Within HSE06, Co substituting for Cu (site 1 of 2) in La3Cu2BiO8 [P4mm] (1 in 4) (remark: doubtful) is found to have a net spin moment of the cell of 3.775 μB and a largest spin moment on one atom of 2.481 μB.
Within r2SCAN, As substituting for O (site 1 of 3) in Mg3V2O8 [Cmce] (1 in 16) is found to have a net spin moment of the cell of 1 μB and a largest spin moment on one atom of 0.371 μB.
V$_{\mathrm{Br}}$[0] in Y$_2$O$_2$BrI [P4mm] (48-atom supercell) was studied in MS-B86bl, where its net spin moment of the cell equals 0.999 μB and its largest spin moment on one atom equals 0.067 μB.